{"compound": "BaPbY", "space_group": "I4/mmm, #139", "method": "LAK", "calculated band gap [eV]": 0.0}
{"compound": "Mg2Cd2ZnS5", "space_group": "P1", "system": "P1 order with 55% unlike pairs", "method": "hybrid DFT (HSE06)", "volume [Å³/atom]": 23}
{"compound": "KF5", "space_group": "I41/amd", "method": "DFT-LDA", "remark": "doubtful: it includes the strain energy of another functional's geometry", "formation energy [eV/atom]": -1.1}
{"compound": "Cl6CrCs2In", "space_group": "Fm-3m, #225", "method": "PET-OMat-S (machine-learned potential)", "remark": "not the ground state", "longitudinal speed of sound in a polycrystal [km/s]": 3.016, "transverse speed of sound in a polycrystal [km/s]": 1.598, "elastic Debye temperature [K]": 168.2}
{"compound": "InS2Sc", "space_group": "R-3m, #166", "method": "DFT-LDA", "volume [Å³/atom]": 21}
{"compound": "BaFe3O4", "space_group": "Cmmm", "method": "DFT (r2SCAN)", "remark": "doubtful: it includes the strain energy of another functional's geometry", "formation energy [eV/atom]": -1.6}
{"compound": "C2GeSi4", "space_group": "R3m, #160", "system": "biaxial ε_∥ = +1.5%, (0001) plane", "method": "DFT (PBEsol)", "volume [Å³/atom]": 14}
{"compound": "CaFeGeO6Sr", "space_group": "P42/mmc, #131", "method": "DFT (PBEsol)", "net magnetic moment [μB/atom]": 0.4}
{"compound": "CuGa2Te4", "space_group": "P-42m", "method": "PET-OMAD-S (machine-learned potential)", "volume [Å³/atom]": 28}
{"compound": "Al4Co2Cu", "space_group": "I4/mmm, #139", "method": "DFT (PBEsol)", "elastic constant C44 [GPa]": 60.55, "Poisson's ratio (Hill average)": 0.275, "longitudinal speed of sound in a polycrystal [km/s]": 6.153, "transverse speed of sound in a polycrystal [km/s]": 3.426, "elastic Debye temperature [K]": 479.2}
{"compound": "AmBrO", "system": "2D sheet, +1.5% in-plane biaxial strain", "method": "hybrid DFT (HSE06)", "largest spin moment on one atom [μB]": 5.372}
{"compound": "NNiZn", "space_group": "P4/mmm, #123", "method": "vdW-DF2", "formation energy [eV/atom]": 0.1}
{"compound": "S2Se4SnTa2", "space_group": "P3m1, #156", "method": "rev-vdW-DF2", "reflectance at 589 nm [%]": 30.62, "refractive index at 589 nm": 3.422, "extinction coefficient at 589 nm": 0.416, "refractive index at 193 nm": 1.957, "extinction coefficient at 193 nm": 2.447}
{"compound": "FeHf4Zn3", "space_group": "P4/mmm, #123", "system": "FM", "method": "DFT (r2SCAN)", "net magnetic moment [μB/atom]": 0.1}
{"compound": "In3Te2S2", "space_group": "C2/m", "system": "on the lattice of Sc3Te2S2", "method": "DFT (PBEsol)", "density of states within about 0.2 eV of the Fermi level [states/eV per atom]": 0.253}
{"compound": "MoS6TiW", "space_group": "P3m1, #156", "method": "rVV10", "volume [Å³/atom]": 19}
{"compound": "MnPd2", "space_group": "Cmcm, #63", "system": "lattice fixed to that of MnFe2", "method": "DFT (PBEsol)", "density of states within about 0.2 eV of the Fermi level [states/eV per atom]": 1.206, "spin polarisation near the Fermi level [%]": 40.84, "shear modulus (Hill average) [GPa]": 205.0, "Young's modulus (Hill average) [GPa]": 565.4, "largest spin moment on one atom [μB]": 1.165, "Poisson's ratio (Hill average)": 0.379, "experiment": "unstrained MnPd2 (orthorhombic, Pnma): ordered moment 4 μB (powder, for Mn, sample with 32 at% Mn, neutron diffraction)"}
{"compound": "GeSc6Se4Sn", "space_group": "C2/m, #12", "method": "DFT (PBEsol)", "volume [Å³/atom]": 21}
{"compound": "CaO4Sr", "space_group": "C2, #5", "method": "DFT (PBEsol)", "hole mass (harmonic mean over directions) [m_e]": 1.477, "shear modulus (Hill average) [GPa]": 39.45, "Young's modulus (Hill average) [GPa]": 102.8, "Poisson's ratio (Hill average)": 0.303, "longitudinal speed of sound in a polycrystal [km/s]": 6.005}
{"compound": "CoN3Pd", "space_group": "R3c, #161", "method": "TM", "density of states within about 0.2 eV of the Fermi level [states/eV per atom]": 0.516}
{"compound": "RuTi3", "space_group": "Fm-3m, #225", "system": "at a pressure of 2.5 GPa", "method": "SCAN", "density of states within about 0.2 eV of the Fermi level [states/eV per atom]": 0.751, "mean Fermi velocity [10⁵ m/s]": 4.072, "spin polarisation near the Fermi level [%]": -8.59, "largest spin moment on one atom [μB]": 1.372}
{"compound": "RhNi2Cu2Al5", "space_group": "P4mm", "method": "DFT (r2SCAN)", "volume [Å³/atom]": 13}
{"compound": "La2MnCo3P4", "space_group": "P-4m2", "method": "DFT-LDA", "remark": "doubtful: it includes the strain energy of another functional's geometry", "formation energy [eV/atom]": -1.1}
{"compound": "Co3Fe", "space_group": "Pm-3m, #221", "method": "DFT (PBEsol)", "mean Fermi velocity [10⁵ m/s]": 3.204}